Eu3Ga8 (Immm, #71) / r2SCAN / imaginary part of the dielectric constant due to interband transitions at 3 eV 15 / imaginary part of the dielectric constant due to interband transitions at 5 eV 7.3
Au3In2Sb (Cmcm) / HSE06 / calculated band gap with SOC 0.00 eV
TiV2Ru3 (P4/mmm, #123), 99Ru Mössbauer spectroscopy / r2SCAN / mean IS (vs. metallic Ru) 0.06 mm/s
CaEuPBr (R3m) / r2SCAN+rVV10 / αs (opaque sample) 79 % / T_lum (film thickness 10 nm) 72 % / bandwidth of hyperbolic dispersion 0.00 eV / interband ε2 averaged over 800–2500 nm 3.3
ScMnPt6 (P4/mmm, #123) / r2SCAN / electric field gradient Vzz at Sc -0.25 ×10²¹ V/m² / EFG asymmetry (Sc) 0.00 / absolute value of eQV_zz/h at the scandium nucleus 1.31 MHz / highest-frequency Sc NQR line 0.281 MHz / electric field gradient Vzz at Mn 0.07 ×10²¹ V/m² / EFG asymmetry (Mn) 0.00
Sr3AgPtO6 (R-3c, #167) / r2SCAN / ratio of bulk modulus to shear modulus 2.07 / longitudinal sound velocity vL 5.10 km/s / shear-wave speed cs 2.76 km/s / mean sound velocity vm 3.08 km/s / ΘD 379 K / glass limit of κ_lat 1.0 W m⁻¹ K⁻¹
MgMn2(PO4)2F2 (P1, #1) / HSE06 / calculated electronic band gap 3.1 eV
Ag2PbMgF6 (P2_1/c, #14) / r2SCAN / absolute value of eQV_zz/h at the magnesium nucleus 1.66 MHz / highest-frequency Mg NQR line 0.452 MHz